DFT results

According to LDA, AlBN2 [Cm] (+1.5% biaxial strain in the (001) plane, other dimensions held) has a calculated bandgap of 2.9 eV.
According to HSE06, orthorhombic MgPSbSn [I2_12_12_1] (lattice parameters set to MgSnPAs values) has a calculated bandgap of 1.2 eV.